Calculated properties

At the DFT (LDA) level, Nb substituting for Ti in Cs2TiP2 (Ibam) (1 in 6) (remark: doubtful: it includes the strain energy of another functional's geometry) shows an energy of substitution of 0.98 eV.
According to optPBE-vdW, monoclinic yttrium scandium telluride YScTe₄ (C2/c) has a density of states N(E) averaged over approximately EF ± 0.4 eV of 0.330 states/eV per atom.
At the MACE-MPA-0 (machine-learned potential) level, rhombohedral Ag₆TeO₆ (R3̄) shows a formation enthalpy of -0.51 eV/atom.
At the DFT-PBEsol level, a (0001)-oriented surface of trigonal Ti₃Pd₄In₂ intermetallic (P3̄m1) (t_film = 8.5 Å) shows a density of states N(E) averaged over approximately EF ± 0.2 eV of 0.849 states/eV per atom.